Calculations on orthorhombic Ba2HfTiRh2Sb4 (C222, No. 21) with AM05 yield a DOS near EF (about ±0.2 eV) of 0.490 states/eV per atom.
Calculations on InTi2AlSb4 (R3m) with GAM yield a DOS near EF (about ±0.2 eV) of 0.438 states/eV per atom, a spin polarization ratio near the Fermi energy of -8.26 % and a largest local magnetic moment (spin contribution) of 0.910 μ_B.
Calculations on tetragonal Au3Si (I4/mcm, No. 140) with MS-PBEl yield a DOS near EF (about ±0.2 eV) of 0.436 states/eV per atom.
With r²SCAN, we obtain for tetragonal MoRh2Zn (P4/mmm, No. 123) a DOS near EF (about ±0.2 eV) of 0.549 states/eV per atom, an average vF of 5.926 10⁵ m/s, an orientationally averaged unscreened plasma frequency of 6.525 eV, a bare in-plane plasma frequency ωp,ab of 6.626 eV, a c-axis unscreened plasma energy of 6.316 eV and a direction-averaged resistivity scaling figure of merit (ρ0λ) of 7.615 10⁻¹⁶ Ω m².
Calculations on tetragonal Mg2PtRhCu4 (I4/mmm, No. 139) with PBEsol+SOC yield a DOS near EF (about ±0.2 eV) of 0.308 states/eV per atom.
Calculations on tetragonal La4Au2O (I4/mmm, No. 139) with r²SCAN yield a DOS near EF (about ±0.2 eV) of 0.811 states/eV per atom.
With HSE, we obtain for orthorhombic HfRhNiCu (Pmmm, No. 47) a DOS near EF (about ±0.2 eV) of 0.231 states/eV per atom and an average vF of 3.460 10⁵ m/s.
Calculations on tetragonal ScZr2MgN (P4/mmm, No. 123) (biaxially strained by +0.8% in the (001) plane) with rSCAN yield a DOS near EF (about ±0.2 eV) of 0.451 states/eV per atom, a strain-induced change in total energy of 1.957 meV/atom and an average in-plane stress (σxx + σyy)/2 (tensile > 0) of 2.171 GPa.
Calculations on ScW2B6 (P6/mmm) with r2SCAN-L (remark: doubtful) yield a DOS near EF (about ±0.2 eV) of 0.393 states/eV per atom.
Calculations on BaCaCu2Zn2 (P-3m1) with MS-B86bl yield a DOS near EF (about ±0.2 eV) of 0.573 states/eV per atom.
With HSE, we obtain for orthorhombic Ti3Fe (Immm, No. 71) a DOS near EF (about ±0.2 eV) of 0.704 states/eV per atom and an average vF of 2.771 10⁵ m/s.
With rev-vdW-DF2, we obtain for orthorhombic La2AlSi (Pmc2_1, No. 26) a DOS near EF (about ±0.2 eV) of 1.001 states/eV per atom.
Calculations on Co2HfSi2 (I4/mmm) (at 4 GPa) with WC yield a DOS near EF (about ±0.2 eV) of 0.486 states/eV per atom.
With r²SCAN, we obtain for Sc2Sn (I4/mmm) a DOS near EF (about ±0.2 eV) of 1.681 states/eV per atom and an average vF of 2.247 10⁵ m/s.
With SCAN, we obtain for Hf2MoAg (P4/mmm) a DOS near EF (about ±0.2 eV) of 0.736 states/eV per atom and an average vF of 4.324 10⁵ m/s.
With DFT-LDA, we obtain for rhombohedral LaPd2Au (R-3m, No. 166) a DOS near EF (about ±0.2 eV) of 0.412 states/eV per atom and an average vF of 6.361 10⁵ m/s.